Calculated properties

formula; system; functional; remark; ΔE_sub (static, no vibrations) [kJ/mol]; molar enthalpy of sublimation at T = 298 K [kJ/mol]
the sublimation HgI2(s) → HgI2(g); layered structure, space group I41/amd, 8 formula units per primitive cell; r2SCAN+rVV10//rev-vdW-DF2; the same calculation in rev-vdW-DF2 missed its lab check on differences between like compounds; 87.3; 83.6